Simulation summary

Crystal; System; Theory; Remark; Result
Mn substituting for Al at the coincidence interface of NiAl(110) with Ta-terminated WC-type TaN(0001); one solute atom per 1.51 nm², matched at 13:20 surface cells, rotated by 16.1°, TaN strained by 1.5% and -0.6%; RPBE; "the same calculation in r2SCAN missed its lab check; an idealized interface, with no sites tried inside the TaN; the conductor would break within itself first"; Rice-Wang change in the work of separation per solute atom (negative if embrittling) (solute on the TaN fracture surface) 1.71 eV
amorphous In-Zn oxide (In:Zn = 1:1); "H on metal at an O vacancy holding one H (charge -1; with two electrons trapped on metals)"; LAK on r2SCAN geometries; "such values missed their lab check, which had only other elements; a learned potential made the glass; most sites may ionize in a larger cell; some sites aren't minima in HSE06; most sites are probably less stable than at charge +1"; size of the quadrupole coupling C_Q of ²H (mean over the 6 sites where it's bonded to 2 Zn) 0.055 MHz
an N vacancy near the interface of SiO2 on the polar faces of GaN; 5.9 Å into the GaN from interface 2, the N face, (000-1), of GaN against SiO2, at a site bonded to 4 Ga; HISS; "one site in one model; the same calculation in HSE06 missed its lab check"; "transition level above valence band of GaN (+1/0) 3.47 eV; transition level above valence band of GaN (0/-1) 3.51 eV"
splitting of chemisorbed SiCl2N(CH3)2 into adsorbed SiClN(CH3)2 and a chlorine adatom on Si-terminated Mo5Si3(110); -; harmonic transition-state theory on rev-vdW-DF2; this method missed its lab check on barriers; "log10 of the forward rate constant in s⁻¹ (200 °C) 8.4; log10 of the forward rate constant in s⁻¹ (300 °C) 9.2; log10 of the forward rate constant in s⁻¹ (400 °C) 9.9; log10 of the backward rate constant in s⁻¹ (300 °C, per site at unit coverages) 2.9"